First-principles data

Formula  Symmetry  Theory  Remark  Energy difference ΔE with respect to the zincblende phase [meV per atom]
CdS  #194  TPSS  doubtful: it includes the strain energy of another functional's geometry  100.8
NaCl-type GaP  -  revPBE  doubtful: it includes the strain energy of another functional's geometry  433.1
wurtzite ZnSe  P63mc  LDA  doubtful: it includes the strain energy of another functional's geometry  4.83